Relaxed structures from a DFT study of these cases:
- the Mn-Si pair (Mn on Cu's site and Si on Cu's site) in Cu (Fm-3m); 108-site supercell
- Mn on Cu's site in Cu (Fm-3m); 108-site supercell
- Si on Cu's site in Cu (Fm-3m); 108-site supercell

They can include metastable forms, forms that only their symmetry keeps from distorting, and reference structures, such as a clean host or a free molecule. Many lattices were held, and may come from another functional. Learned potentials proposed many of the starting structures, and made any amorphous part.

A supercell with Mn in place of Cu and Si in place of Cu (106 Cu, 1 Mn and 1 Si atoms, net moment 4.7 μB), relaxed in r2SCAN:
108
Lattice="0 0 10.7158 10.7158 0 0 0 10.7158 0" pbc="T T T"
Cu 3.573 0.01 0
Mn 7.131 0.013 0
Cu 1.786 1.786 0
Cu 5.331 1.813 0
Cu 8.95 1.829 0
Cu 0.018 3.583 0
Cu 3.558 3.586 0
Cu 7.134 3.57 0
Cu 8.928 5.336 0
Cu 1.778 5.366 0
Cu 5.358 5.358 0
Cu 3.56 7.126 0
Cu 7.15 7.149 0
Cu 10.713 7.147 0
Cu 1.808 8.931 0
Cu 5.314 8.909 0
Si 8.971 8.889 0
Cu 10.71 10.71 0
Cu 1.787 0.003 1.79
Cu 5.335 0.001 1.811
Cu 0.009 1.79 1.791
Cu 3.565 1.794 1.794
Cu 7.143 1.809 1.811
Cu 1.788 3.576 1.79
Cu 5.35 3.578 1.794
Cu 8.936 3.58 1.801
Cu 0.005 5.36 1.791
Cu 3.567 5.356 1.79
Cu 7.141 5.357 1.79
Cu 1.784 7.139 1.791
Cu 5.354 7.135 1.791
Cu 8.934 7.139 1.792
Cu 0.005 8.926 1.792
Cu 3.564 8.924 1.801
Cu 7.149 8.909 1.799
Cu 8.95 10.711 1.799
Cu 0.012 0.002 3.579
Cu 3.564 0 3.586
Cu 7.144 0 3.565
Cu 1.79 1.792 3.578
Cu 5.352 1.792 3.581
Cu 8.937 1.789 3.576
Cu 0.006 3.574 3.576
Cu 3.569 3.574 3.577
Cu 7.143 3.58 3.586
Cu 1.789 5.355 3.577
Cu 5.352 5.354 3.578
Cu 8.934 5.357 3.576
Cu 0.005 7.139 3.576
Cu 3.57 7.137 3.576
Cu 7.142 7.132 3.579
Cu 1.787 8.926 3.576
Cu 5.355 8.923 3.576
Cu 8.934 8.925 3.6
Cu 1.789 0.001 5.358
Cu 5.359 -0.001 5.358
Cu 8.931 0.009 5.358
Cu 0.007 1.79 5.358
Cu 3.57 1.79 5.358
Cu 7.144 1.785 5.358
Cu 1.79 3.573 5.358
Cu 5.354 3.573 5.358
Cu 8.936 3.571 5.358
Cu 0.006 5.354 5.358
Cu 3.571 5.354 5.358
Cu 7.143 5.355 5.358
Cu 1.79 7.138 5.358
Cu 5.354 7.137 5.358
Cu 8.932 7.131 5.358
Cu 0.013 8.927 5.358
Cu 3.572 8.924 5.358
Cu 7.135 8.928 5.358
Cu 0.012 0.002 7.137
Cu 3.564 0 7.13
Cu 1.79 1.792 7.138
Cu 5.352 1.792 7.134
Cu 8.937 1.789 7.14
Cu 0.006 3.574 7.14
Cu 3.569 3.574 7.139
Cu 7.143 3.58 7.13
Cu 1.789 5.355 7.139
Cu 5.352 5.354 7.138
Cu 8.934 5.357 7.139
Cu 0.005 7.139 7.14
Cu 3.57 7.137 7.14
Cu 7.142 7.132 7.137
Cu 1.787 8.926 7.139
Cu 5.355 8.923 7.14
Cu 8.934 8.925 7.116
Cu 7.144 0 7.15
Cu 1.787 0.003 8.926
Cu 5.335 0.001 8.905
Cu 0.009 1.79 8.925
Cu 3.565 1.794 8.922
Cu 7.143 1.809 8.905
Cu 1.788 3.576 8.925
Cu 5.35 3.578 8.922
Cu 8.936 3.58 8.915
Cu 0.005 5.36 8.925
Cu 3.567 5.356 8.925
Cu 7.141 5.357 8.926
Cu 1.784 7.139 8.925
Cu 5.354 7.135 8.925
Cu 8.934 7.139 8.924
Cu 0.005 8.926 8.924
Cu 3.564 8.924 8.915
Cu 7.149 8.909 8.917
Cu 8.95 10.711 8.917

A supercell with Mn in place of Cu and Si in place of Cu (106 Cu, 1 Mn and 1 Si atoms, net moment 4.8 μB), relaxed in r2SCAN:
108
Lattice="0 0 10.7158 10.7158 0 0 0 10.7158 0" pbc="T T T"
Si 3.578 0 0
Mn 7.163 0 0
Cu 10.693 0 0
Cu 1.795 1.781 0
Cu 5.33 1.805 0
Cu 8.955 1.818 0
Cu 0.013 3.58 0
Cu 3.563 3.604 0
Cu 7.143 3.568 0
Cu 1.776 5.358 0
Cu 5.367 5.358 0
Cu 8.931 5.358 0
Cu 0.013 7.136 0
Cu 3.563 7.112 0
Cu 7.143 7.148 0
Cu 1.795 8.935 0
Cu 5.33 8.911 0
Cu 8.955 8.898 0
Cu 1.795 0 1.781
Cu 5.33 0 1.805
Cu 8.955 0 1.818
Cu 0.011 1.793 1.793
Cu 3.566 1.788 1.788
Cu 7.143 1.811 1.811
Cu 1.784 3.575 1.792
Cu 5.355 3.579 1.794
Cu 8.935 3.58 1.792
Cu 0 5.358 1.791
Cu 3.568 5.358 1.8
Cu 7.147 5.358 1.788
Cu 1.784 7.141 1.792
Cu 5.355 7.137 1.794
Cu 8.935 7.136 1.792
Cu 0.011 8.923 1.793
Cu 3.566 8.928 1.788
Cu 7.143 8.905 1.811
Cu 0.013 0 3.58
Cu 3.563 0 3.604
Cu 7.143 0 3.568
Cu 1.784 1.792 3.575
Cu 5.355 1.794 3.579
Cu 8.935 1.792 3.58
Cu -0.001 3.577 3.577
Cu 3.568 3.575 3.575
Cu 7.146 3.584 3.584
Cu 1.781 5.358 3.577
Cu 5.356 5.358 3.578
Cu 8.933 5.358 3.577
Cu -0.001 7.139 3.577
Cu 3.568 7.141 3.575
Cu 7.146 7.132 3.584
Cu 1.784 8.924 3.575
Cu 5.355 8.922 3.579
Cu 8.935 8.924 3.58
Cu 1.776 0 5.358
Cu 5.367 0 5.358
Cu 8.931 0 5.358
Cu 0 1.791 5.358
Cu 3.568 1.8 5.358
Cu 7.147 1.788 5.358
Cu 1.781 3.577 5.358
Cu 5.356 3.578 5.358
Cu 8.933 3.577 5.358
Cu 3.567 5.358 5.358
Cu 7.146 5.358 5.358
Cu 10.713 5.358 5.358
Cu 1.781 7.139 5.358
Cu 5.356 7.138 5.358
Cu 8.933 7.139 5.358
Cu 0 8.925 5.358
Cu 3.568 8.916 5.358
Cu 7.147 8.928 5.358
Cu 0.013 0 7.136
Cu 3.563 0 7.112
Cu 7.143 0 7.148
Cu 1.784 1.792 7.141
Cu 5.355 1.794 7.137
Cu 8.935 1.792 7.136
Cu -0.001 3.577 7.139
Cu 3.568 3.575 7.141
Cu 7.146 3.584 7.132
Cu 1.781 5.358 7.139
Cu 5.356 5.358 7.138
Cu 8.933 5.358 7.139
Cu -0.001 7.139 7.139
Cu 3.568 7.141 7.141
Cu 7.146 7.132 7.132
Cu 1.784 8.924 7.141
Cu 5.355 8.922 7.137
Cu 8.935 8.924 7.136
Cu 1.795 0 8.935
Cu 5.33 0 8.911
Cu 8.955 0 8.898
Cu 0.011 1.793 8.923
Cu 3.566 1.788 8.928
Cu 7.143 1.811 8.905
Cu 1.784 3.575 8.924
Cu 5.355 3.579 8.922
Cu 8.935 3.58 8.924
Cu 0 5.358 8.925
Cu 3.568 5.358 8.916
Cu 7.147 5.358 8.928
Cu 1.784 7.141 8.924
Cu 5.355 7.137 8.922
Cu 8.935 7.136 8.924
Cu 0.011 8.923 8.923
Cu 3.566 8.928 8.928
Cu 7.143 8.905 8.905

A supercell with Mn in place of Cu and Si in place of Cu (106 Cu, 1 Mn and 1 Si atoms, net moment 4.7 μB), relaxed in r2SCAN:
108
Lattice="0 0 10.7158 10.7158 0 0 0 10.7158 0" pbc="T T T"
Cu 8.951 1.807 0.025
Cu 0.012 3.584 0
Cu 3.563 3.583 0.001
Cu 1.789 5.361 0.002
Cu 5.355 5.36 0.002
Cu 0.011 7.135 0.001
Cu 3.561 7.133 0.001
Cu 7.141 7.147 0.002
Cu 1.788 8.927 0.002
Cu 5.329 8.901 0.002
Cu 3.575 10.713 0.002
Mn 7.136 10.708 0.004
Cu 0.017 1.79 1.791
Cu 3.566 1.791 1.791
Cu 7.132 1.808 1.81
Cu 1.79 3.577 1.788
Cu 5.35 3.58 1.791
Cu 8.934 3.589 1.791
Cu 0.005 5.362 1.788
Cu 3.569 5.359 1.789
Cu 7.142 5.361 1.787
Cu 1.788 7.14 1.789
Cu 5.35 7.136 1.792
Cu 8.935 7.138 1.791
Cu 0.008 8.922 1.791
Cu 3.564 8.922 1.792
Cu 7.14 8.903 1.811
Cu 1.789 10.713 1.787
Cu 5.331 10.712 1.811
Cu 8.952 10.704 1.81
Cu 1.786 1.79 3.576
Cu 5.355 1.791 3.581
Cu 8.935 1.791 3.554
Cu 0.007 3.579 3.572
Cu 3.57 3.577 3.573
Cu 7.142 3.584 3.583
Cu 1.789 5.361 3.572
Cu 5.352 5.361 3.574
Cu 8.934 5.358 3.576
Cu 0.005 7.142 3.573
Cu 3.568 7.14 3.575
Cu 7.142 7.134 3.581
Cu 1.789 8.924 3.574
Cu 5.349 8.921 3.578
Cu 8.935 8.927 3.581
Cu 0.012 10.714 3.583
Cu 3.562 10.714 3.581
Cu 7.142 10.714 3.571
Cu 3.569 1.79 5.349
Cu 8.934 7.141 5.349
Cu 1.784 0 5.356
Cu 8.931 0.007 5.364
Cu -0.001 1.792 5.358
Cu 7.151 1.787 5.364
Cu 1.784 3.577 5.356
Cu 5.358 3.578 5.356
Cu 8.936 3.571 5.358
Cu 0.005 5.356 5.356
Cu 3.569 5.36 5.357
Cu 7.143 5.356 5.356
Cu 1.788 7.141 5.357
Cu 5.353 7.14 5.358
Cu 0.006 8.93 5.356
Cu 3.568 8.925 5.358
Cu 7.143 8.932 5.357
Cu 5.36 10.715 5.357
Cu 0.005 0.009 7.133
Cu 7.15 0.006 7.147
Cu 1.808 1.79 7.141
Cu 5.332 1.791 7.137
Si 8.938 1.794 7.133
Cu 3.57 3.584 7.141
Cu 7.153 3.577 7.133
Cu 10.711 3.567 7.141
Cu 1.782 5.354 7.141
Cu 5.358 5.355 7.14
Cu 8.934 5.38 7.141
Cu 0.012 7.142 7.141
Cu 3.568 7.14 7.14
Cu 7.135 7.134 7.133
Cu 1.783 8.93 7.14
Cu 5.354 8.926 7.137
Cu 8.935 8.904 7.137
Cu 3.562 10.707 7.133
Cu 8.952 0.006 8.901
Cu 0.002 1.791 8.923
Cu 3.565 1.791 8.934
Cu 7.15 1.808 8.901
Cu 1.784 3.577 8.928
Cu 5.356 3.58 8.926
Cu 8.935 3.574 8.923
Cu 0.005 5.356 8.928
Cu 3.568 5.359 8.927
Cu 7.142 5.357 8.931
Cu 1.787 7.14 8.927
Cu 5.35 7.136 8.925
Cu 8.935 7.137 8.934
Cu 0.008 8.928 8.926
Cu 3.564 8.922 8.925
Cu 7.141 8.908 8.908
Cu 1.785 10.714 8.931
Cu 5.336 10.713 8.908
Cu 1.785 1.786 10.715
Cu 5.337 1.808 10.714
Cu 7.141 3.571 10.715
Cu 8.929 5.357 10.715
Cu 8.951 8.909 10.714
Cu 10.714 10.713 10.715
